Relaxed structures from a DFT study of Cu on Si's site at the 90° Shockley partial in Si (Fd-3m)

They can include metastable forms and reference structures, such as a clean host or a free molecule. Learned potentials proposed many of the starting structures, and made any amorphous part.

The defect in the dipole's cell (CuSi575, charge -1), relaxed in r2SCAN:
576
Lattice="18.8602 -18.9094 0.0129 21.0645 18.9094 -0.0214 0 0 15.3992" pbc="T T T"
Si 19.639 -16.151 0.019
Si 21.828 -15.351 0.02
Si 15.077 -12.988 0.013
Si 21.738 -12.994 0.014
Si 17.297 -12.199 0.015
Si 23.922 -12.167 0.012
Si 10.552 -9.863 0.014
Si 17.265 -9.833 0.012
Si 23.896 -9.826 0.008
Si 19.49 -9.051 0.011
Si 19.52 -6.69 0.011
Si 28.334 -5.955 0.015
Si 8.256 -5.886 0.01
Si 15.07 -5.893 0.005
Si 21.748 -5.903 0.009
Si 28.366 -3.62 0.023
Si 34.77 -3.607 -0.004
Si 15.168 -3.527 0.004
Si 21.853 -3.543 0.008
Si 3.672 -2.761 0.021
Si 17.442 -2.753 0.005
Si 24.088 -2.757 0.002
Si 17.744 -0.403 0.014
Si 1.073 0.394 0.035
Si 19.986 0.397 -0.002
Si 27.088 2.648 -0.009
Si 20.271 2.747 0.007
Si 34.026 2.732 0.011
Si 7.341 2.789 0.002
Si 13.748 2.896 0.017
Si 22.526 3.535 0.01
Si 15.957 3.609 0.008
Si 36.235 3.556 -0.003
Si 29.384 5.796 0.027
Si 16.016 5.946 0.011
Si 22.627 5.895 0.006
Si 31.619 6.648 -0.001
Si 18.228 6.714 0.005
Si 24.875 6.662 0.012
Si 24.897 9.033 0.005
Si 11.642 9.064 -0.008
Si 18.244 9.062 0.007
Si 13.842 9.842 0.028
Si 20.454 9.849 0
Si 27.132 9.819 0.016
Si 20.414 12.206 -0.001
Si 27.101 12.197 0.002
Si 16.001 12.963 -0.005
Si 22.625 12.992 -0.003
Si 22.527 15.351 -0.005
Si 18.077 16.14 -0.005
Si 30.537 -2.774 0.138
Si 3.341 -0.401 0.083
Si 7.627 0.426 0.072
Si 29.408 3.389 0.087
Si 13.808 12.18 0.063
Si 13.35 0.614 0.263
Si 30.92 -0.46 0.588
Si 11.136 0.616 1.255
Si 33.175 -0.556 1.683
Si 11.718 -3.424 1.806
Si 10.581 2.868 1.76
Si 16.321 -16.143 1.942
Si 18.523 -15.347 1.945
Si 18.422 -12.99 1.939
Si 25.025 -12.961 1.923
Si 13.918 -12.227 1.938
Si 20.629 -12.202 1.937
Si 13.906 -9.844 1.93
Si 20.594 -9.847 1.934
Si 27.186 -9.819 1.908
Si 22.801 -9.053 1.935
Si 29.404 -9.092 1.928
Si 9.432 -9.045 1.943
Si 16.142 -9.05 1.939
Si 29.393 -6.773 1.936
Si 16.172 -6.677 1.941
Si 22.826 -6.706 1.933
Si 9.434 -6.64 1.93
Si 18.417 -5.901 1.938
Si 25.038 -5.933 1.927
Si 11.685 -5.824 1.869
Si 25.114 -3.591 1.928
Si 4.828 -3.539 1.95
Si 18.521 -3.538 1.941
Si 20.772 -2.751 1.931
Si 33.684 -2.839 1.923
Si 14.056 -2.699 1.908
Si 27.809 -0.574 1.905
Si 21.059 -0.4 1.913
Si 23.335 0.379 1.864
Si 37.688 0.404 1.919
Si 23.645 2.728 1.918
Si 4.076 2.759 1.935
Si 16.972 2.759 1.937
Si 19.201 3.547 1.933
Si 25.95 3.459 1.918
Si 32.786 3.452 1.926
Si 6.227 3.606 1.906
Si 12.715 3.731 1.922
Si 26.007 5.842 1.922
Si 32.754 5.842 1.92
Si 19.301 5.903 1.929
Si 12.737 6.039 1.931
Si 14.949 6.747 1.935
Si 21.528 6.693 1.928
Si 8.343 6.768 1.863
Si 28.273 9.013 1.937
Si 14.948 9.077 1.945
Si 21.556 9.054 1.927
Si 23.783 9.838 1.926
Si 17.147 9.858 1.93
Si 17.103 12.203 1.928
Si 23.752 12.205 1.924
Si 19.298 12.993 1.923
Si 25.976 13.003 1.927
Si 19.193 15.344 1.916
Si 21.383 16.142 1.917
Si 21.064 18.501 1.928
Si 31.567 -5.957 2.014
Si 27.325 -2.857 1.956
Si 7.052 -2.709 1.957
Si 14.532 -0.371 2.01
Si 4.474 0.411 2.002
Si 16.751 0.404 1.961
Si 30.565 2.534 2.009
Si 28.269 6.609 1.959
Si 31.506 -3.619 2.082
Si 6.788 -0.342 2.108
Cu 29.869 0.346 2.416
Si 11.234 -0.342 3.463
Si 26.6 0.303 3.74
Si 34.203 0.348 3.676
Si 9.47 3.683 3.696
Si 26.091 -9.068 3.841
Si 12.777 -9.029 3.847
Si 12.792 -6.63 3.825
Si 24.076 -2.763 3.849
Si 10.656 -2.648 3.754
Si 24.345 -0.413 3.804
Si 36.528 -0.409 3.782
Si 1.092 0.402 3.846
Si 33.995 2.719 3.829
Si 13.689 2.784 3.827
Si 22.54 3.532 3.84
Si 36.216 3.535 3.842
Si 22.638 5.897 3.845
Si 9.452 6.008 3.764
Si 24.889 6.668 3.84
Si 18.233 9.044 3.849
Si 24.915 9.047 3.844
Si 20.405 12.196 3.847
Si 27.145 12.244 3.846
Si 22.615 12.982 3.846
Si 22.509 15.339 3.84
Si 18.08 16.154 3.833
Si 19.646 -16.147 3.87
Si 21.832 -15.344 3.871
Si 15.069 -13.006 3.86
Si 21.735 -12.993 3.863
Si 17.291 -12.212 3.863
Si 23.928 -12.196 3.858
Si 10.549 -9.873 3.863
Si 23.892 -9.852 3.857
Si 17.264 -9.846 3.86
Si 19.488 -9.06 3.859
Si 19.521 -6.7 3.858
Si 26.096 -6.74 3.854
Si 28.313 -6.033 3.864
Si 15.054 -5.867 3.864
Si 21.745 -5.907 3.856
Si 8.32 -5.807 3.863
Si 28.331 -3.726 3.877
Si 21.85 -3.551 3.853
Si 34.778 -3.582 3.864
Si 15.127 -3.49 3.87
Si 8.306 -3.391 3.854
Si 3.647 -2.77 3.864
Si 17.421 -2.74 3.867
Si 3.326 -0.409 3.871
Si 17.729 -0.39 3.921
Si 13.432 0.427 3.901
Si 20.003 0.396 3.87
Si 27.047 2.643 3.856
Si 20.284 2.748 3.853
Si 7.297 2.891 3.857
Si 29.398 3.341 3.914
Si 15.906 3.558 3.857
Si 29.376 5.768 3.9
Si 15.994 5.911 3.858
Si 31.612 6.633 3.851
Si 18.21 6.692 3.852
Si 11.644 6.774 3.852
Si 11.637 9.094 3.859
Si 13.848 9.839 3.872
Si 20.444 9.838 3.851
Si 27.154 9.849 3.851
Si 13.82 12.167 3.897
Si 16 12.981 3.855
Si 30.431 -2.771 4.033
Si 7.702 0.6 4.124
Si 29.819 -0.513 4.576
Si 9.907 0.607 5.125
Si 27.665 -0.631 5.585
Si 10.448 2.85 5.628
Si 11.707 -3.434 5.74
Si 33.379 -0.42 5.721
Si 37.677 0.394 5.702
Si 8.358 6.747 5.715
Si 21.087 18.508 5.741
Si 16.303 -16.153 5.789
Si 18.51 -15.358 5.795
Si 18.415 -12.999 5.791
Si 25.025 -12.947 5.797
Si 13.941 -12.205 5.784
Si 20.622 -12.21 5.79
Si 20.586 -9.855 5.787
Si 13.916 -9.829 5.77
Si 27.195 -9.83 5.761
Si 9.429 -9.05 5.788
Si 22.793 -9.065 5.781
Si 29.401 -9.067 5.797
Si 16.151 -9.046 5.782
Si 16.18 -6.679 5.778
Si 22.812 -6.72 5.783
Si 29.397 -6.746 5.806
Si 9.431 -6.649 5.786
Si 25.02 -5.952 5.778
Si 31.592 -5.976 5.838
Si 18.424 -5.904 5.781
Si 11.678 -5.831 5.763
Si 4.812 -3.556 5.779
Si 25.077 -3.62 5.782
Si 18.532 -3.544 5.779
Si 27.281 -2.91 5.782
Si 20.783 -2.751 5.778
Si 33.686 -2.779 5.785
Si 7.021 -2.711 5.77
Si 14.016 -2.694 5.818
Si 21.082 -0.402 5.782
Si 4.314 0.404 5.822
Si 16.594 0.41 5.845
Si 23.329 0.393 5.752
Si 23.625 2.742 5.771
Si 4.08 2.77 5.783
Si 16.96 2.753 5.784
Si 19.198 3.54 5.774
Si 25.911 3.495 5.753
Si 32.858 3.509 5.786
Si 6.237 3.627 5.801
Si 12.662 3.584 5.754
Si 12.706 5.93 5.762
Si 19.299 5.9 5.775
Si 25.989 5.868 5.77
Si 32.786 5.881 5.773
Si 28.245 6.641 5.79
Si 14.916 6.706 5.781
Si 21.53 6.684 5.771
Si 14.931 9.048 5.793
Si 21.555 9.046 5.772
Si 28.262 9.032 5.78
Si 17.139 9.828 5.773
Si 23.783 9.826 5.77
Si 17.106 12.172 5.765
Si 23.747 12.193 5.767
Si 19.295 12.991 5.769
Si 25.968 12.988 5.768
Si 19.196 15.349 5.76
Si 21.389 16.145 5.764
Si 31.554 -3.649 5.877
Si 6.523 -0.376 5.883
Si 14.27 -0.332 5.946
Si 30.642 2.668 5.884
Si 31.197 0.362 6.218
Si 9.812 -0.374 7.311
Si 10.404 -2.682 7.597
Si 24.435 -0.411 7.649
Si 26.742 0.325 7.562
Si 34.5 0.369 7.605
Si 9.467 3.674 7.588
Si 9.444 5.996 7.641
Si 19.643 -16.151 7.719
Si 21.83 -15.35 7.72
Si 15.073 -12.996 7.714
Si 21.74 -12.993 7.714
Si 17.293 -12.202 7.717
Si 23.924 -12.164 7.713
Si 10.548 -9.867 7.715
Si 17.262 -9.837 7.712
Si 23.899 -9.822 7.709
Si 12.784 -9.052 7.697
Si 19.487 -9.052 7.711
Si 26.107 -9.04 7.686
Si 12.813 -6.666 7.675
Si 19.517 -6.691 7.712
Si 26.126 -6.701 7.701
Si 8.255 -5.886 7.709
Si 15.068 -5.894 7.705
Si 21.744 -5.903 7.709
Si 28.339 -5.934 7.726
Si 28.383 -3.59 7.734
Si 34.795 -3.626 7.682
Si 8.18 -3.512 7.698
Si 15.168 -3.528 7.704
Si 21.847 -3.543 7.71
Si 3.671 -2.762 7.719
Si 17.442 -2.753 7.704
Si 24.08 -2.756 7.702
Si 17.748 -0.403 7.71
Si 36.712 -0.407 7.665
Si 1.074 0.394 7.728
Si 19.991 0.397 7.689
Si 20.272 2.748 7.702
Si 27.029 2.685 7.668
Si 34.016 2.708 7.711
Si 7.341 2.788 7.701
Si 13.75 2.895 7.716
Si 29.339 3.428 7.734
Si 22.527 3.535 7.697
Si 36.225 3.548 7.705
Si 15.959 3.611 7.706
Si 29.362 5.824 7.717
Si 16.017 5.948 7.707
Si 22.626 5.895 7.7
Si 31.61 6.641 7.696
Si 11.649 6.739 7.683
Si 18.23 6.714 7.701
Si 24.875 6.661 7.698
Si 24.896 9.032 7.699
Si 11.644 9.06 7.691
Si 18.244 9.062 7.702
Si 13.846 9.835 7.721
Si 20.455 9.848 7.697
Si 27.13 9.819 7.707
Si 20.414 12.205 7.694
Si 27.1 12.197 7.698
Si 16.013 12.949 7.688
Si 22.625 12.99 7.694
Si 22.525 15.35 7.691
Si 18.093 16.137 7.689
Si 3.341 -0.402 7.779
Si 7.626 0.425 7.773
Si 13.818 12.17 7.75
Si 30.592 -2.84 7.853
Si 13.353 0.613 7.963
Si 31.143 -0.604 8.389
Si 11.138 0.616 8.953
Si 33.341 -0.601 9.383
Si 11.718 -3.423 9.505
Si 10.582 2.867 9.459
Si 16.327 -16.145 9.64
Si 18.527 -15.346 9.644
Si 18.425 -12.989 9.638
Si 25.026 -12.963 9.623
Si 13.897 -12.255 9.637
Si 20.632 -12.199 9.637
Si 13.892 -9.862 9.629
Si 20.598 -9.842 9.633
Si 27.187 -9.823 9.607
Si 16.132 -9.062 9.639
Si 29.405 -9.099 9.626
Si 9.43 -9.041 9.641
Si 22.806 -9.044 9.634
Si 29.399 -6.78 9.633
Si 16.165 -6.685 9.641
Si 22.832 -6.694 9.632
Si 9.433 -6.637 9.629
Si 18.411 -5.906 9.637
Si 25.047 -5.912 9.625
Si 11.685 -5.822 9.568
Si 25.135 -3.561 9.627
Si 4.825 -3.54 9.649
Si 18.515 -3.542 9.641
Si 33.742 -2.894 9.631
Si 20.765 -2.751 9.631
Si 14.057 -2.698 9.608
Si 21.043 -0.399 9.618
Si 27.599 -0.435 9.59
Si 23.311 0.388 9.572
Si 37.706 0.403 9.615
Si 23.627 2.737 9.62
Si 4.076 2.757 9.634
Si 16.976 2.761 9.636
Si 32.733 3.384 9.627
Si 19.206 3.547 9.633
Si 25.922 3.484 9.617
Si 6.228 3.604 9.605
Si 12.717 3.729 9.621
Si 32.721 5.8 9.618
Si 19.302 5.904 9.629
Si 25.993 5.861 9.622
Si 12.739 6.036 9.63
Si 14.952 6.746 9.634
Si 21.53 6.691 9.628
Si 8.343 6.764 9.562
Si 28.266 9.027 9.635
Si 14.951 9.075 9.644
Si 21.556 9.053 9.626
Si 23.784 9.834 9.625
Si 17.151 9.852 9.629
Si 17.11 12.196 9.627
Si 23.751 12.202 9.624
Si 19.303 12.989 9.623
Si 25.975 13.001 9.625
Si 19.2 15.34 9.615
Si 21.388 16.14 9.616
Si 21.076 18.5 9.626
Si 31.589 -6.007 9.718
Si 27.351 -2.792 9.658
Si 7.05 -2.709 9.656
Si 14.536 -0.371 9.709
Si 4.469 0.409 9.703
Si 16.756 0.405 9.661
Si 30.382 2.647 9.721
Si 28.253 6.63 9.654
Si 31.567 -3.684 9.781
Si 6.784 -0.343 9.808
Si 29.792 0.342 10.016
Si 11.236 -0.341 11.162
Si 34.264 0.343 11.385
Si 9.471 3.681 11.395
Si 26.089 -9.073 11.538
Si 12.776 -9.03 11.546
Si 26.09 -6.746 11.549
Si 12.791 -6.63 11.524
Si 24.071 -2.761 11.547
Si 10.656 -2.648 11.453
Si 24.298 -0.406 11.529
Si 36.566 -0.413 11.489
Si 26.519 0.361 11.491
Si 33.992 2.709 11.525
Si 13.691 2.784 11.527
Si 36.214 3.534 11.533
Si 9.453 6.005 11.464
Si 24.913 9.048 11.549
Si 27.143 12.246 11.547
Si 22.615 12.98 11.547
Si 22.508 15.338 11.543
Si 18.097 16.147 11.541
Si 19.648 -16.148 11.569
Si 21.834 -15.345 11.57
Si 15.067 -13.009 11.556
Si 21.735 -12.994 11.562
Si 17.29 -12.213 11.56
Si 23.927 -12.197 11.557
Si 10.548 -9.87 11.561
Si 23.89 -9.854 11.555
Si 17.263 -9.848 11.558
Si 19.488 -9.06 11.557
Si 19.52 -6.7 11.556
Si 28.305 -6.045 11.553
Si 15.053 -5.868 11.563
Si 21.743 -5.905 11.555
Si 8.319 -5.805 11.563
Si 28.323 -3.738 11.561
Si 34.804 -3.607 11.584
Si 15.126 -3.49 11.57
Si 21.845 -3.55 11.551
Si 8.305 -3.39 11.554
Si 3.646 -2.771 11.566
Si 17.42 -2.74 11.567
Si 3.323 -0.41 11.575
Si 17.729 -0.39 11.625
Si 1.087 0.4 11.555
Si 13.434 0.427 11.6
Si 20.003 0.397 11.581
Si 20.284 2.749 11.559
Si 26.994 2.691 11.578
Si 7.297 2.89 11.556
Si 22.54 3.533 11.554
Si 15.907 3.559 11.557
Si 29.357 5.825 11.609
Si 15.995 5.912 11.559
Si 22.637 5.898 11.551
Si 31.61 6.636 11.552
Si 18.212 6.692 11.553
Si 24.887 6.668 11.552
Si 11.646 6.77 11.551
Si 18.234 9.044 11.553
Si 11.64 9.088 11.557
Si 13.854 9.825 11.579
Si 20.445 9.837 11.553
Si 27.152 9.852 11.557
Si 13.832 12.149 11.613
Si 20.405 12.194 11.55
Si 16.013 12.961 11.564
Si 30.456 -2.87 11.712
Si 29.327 3.431 11.665
Si 7.701 0.599 11.824
Si 29.888 -0.622 12.203
Si 9.907 0.606 12.824
Si 27.697 -0.627 13.239
Si 10.448 2.85 13.328
Si 11.707 -3.433 13.439
Si 33.405 -0.419 13.41
Si 37.667 0.392 13.427
Si 8.358 6.745 13.413
Si 16.303 -16.152 13.484
Si 18.51 -15.358 13.49
Si 18.415 -12.998 13.489
Si 25.024 -12.948 13.495
Si 13.944 -12.201 13.481
Si 20.623 -12.21 13.488
Si 20.587 -9.854 13.485
Si 13.917 -9.826 13.469
Si 27.194 -9.832 13.458
Si 22.794 -9.063 13.479
Si 29.401 -9.072 13.49
Si 9.43 -9.048 13.488
Si 16.152 -9.045 13.48
Si 29.396 -6.752 13.497
Si 16.181 -6.678 13.477
Si 22.813 -6.717 13.481
Si 9.431 -6.647 13.484
Si 31.59 -5.981 13.545
Si 18.425 -5.903 13.481
Si 25.023 -5.949 13.473
Si 11.679 -5.83 13.462
Si 4.812 -3.556 13.481
Si 25.08 -3.614 13.475
Si 18.532 -3.544 13.479
Si 27.289 -2.911 13.466
Si 20.782 -2.75 13.48
Si 33.68 -2.784 13.481
Si 7.021 -2.711 13.471
Si 14.016 -2.693 13.518
Si 21.082 -0.402 13.498
Si 4.313 0.404 13.524
Si 16.591 0.411 13.547
Si 23.331 0.393 13.492
Si 23.625 2.743 13.489
Si 4.079 2.769 13.483
Si 16.96 2.754 13.485
Si 19.197 3.54 13.479
Si 25.911 3.496 13.508
Si 32.864 3.516 13.479
Si 6.237 3.626 13.5
Si 12.662 3.584 13.454
Si 12.705 5.93 13.463
Si 19.299 5.9 13.478
Si 25.989 5.87 13.489
Si 32.789 5.887 13.472
Si 28.243 6.648 13.519
Si 14.916 6.703 13.486
Si 21.529 6.685 13.476
Si 14.932 9.045 13.503
Si 21.555 9.046 13.475
Si 28.262 9.037 13.49
Si 17.14 9.825 13.48
Si 23.783 9.826 13.475
Si 17.107 12.169 13.481
Si 23.747 12.193 13.47
Si 19.295 12.991 13.475
Si 25.968 12.988 13.471
Si 19.198 15.349 13.473
Si 21.39 16.144 13.471
Si 21.08 18.507 13.455
Si 31.546 -3.653 13.606
Si 6.523 -0.376 13.584
Si 14.268 -0.332 13.647
Si 30.638 2.698 13.563
Si 31.224 0.392 13.801
Si 9.812 -0.374 15.01
Si 10.405 -2.682 15.297
Si 26.861 0.273 15.309
Si 34.441 0.379 15.339
Si 9.466 3.675 15.288
Si 9.443 5.998 15.341
Si 12.788 -9.048 15.396
Si 26.103 -9.046 15.383
Si 12.814 -6.664 15.373
Si 26.12 -6.71 15.397
Si 8.181 -3.513 15.398
Si 24.5 -0.42 15.359
Si 36.668 -0.408 15.385
Si 11.647 6.742 15.383
